Compound  System  Functional  Remark  Average ECN of Y  Mean yttrium bond length ⟨d⟩ [Å]  Mean Bader charge qB of yttrium [e]  Shortest Y–Y distance [Å]  Minimum Y–oxygen vacancy separation [Å]  Average change in bond vectors far from the dopants [Å]
substrate-free Hf0.5Zr0.5O2 film 6 cation layers thick, cut parallel to the (111) plane of the monoclinic P21/c crystal  Hf and Zr on alternating cation planes, unpassivated surfaces, 2 Y_Hf and 1 V_O per 49 Å² supercell, dopants in the next-to-outermost cation layer  r²SCAN+rVV10  not checked against measurements  6.6  2.298  2.25  3.54  3.55  0.04
a free-standing (-111) film of 6 cation layers cut from monoclinic (P21/c) ZrO2  with 2 H2O taken up on each face, doped with 2 Y for Zr and 1 O vacancy per 44 Å² cell, dopants in the outermost cation layer  r²SCAN+rVV10  not checked against measurements  6.0  2.274  2.24  3.61  3.80  0.01